{"compound": "otherwise H-covered Si(001)-2×1 with rebonded SB steps", "system": "reaction GeH3SiH3(g) → GeH2SiH3* + H* (dissociative adsorption) at two neighbouring rebonded atoms at a step's foot (bare Si and bare Si), 4.73 nm² cell", "method": "r2SCAN+rVV10", "TS distance between the Ge and Si atoms that become bonded [Å]": 3.43, "TS distance between the H and Si atoms that become bonded [Å]": 1.69, "d(Ge–H) at the TS (bond cleaved) [Å]": 1.72, "lower bound on the magnitude of the imaginary frequency at the transition state [cm⁻¹]": 34}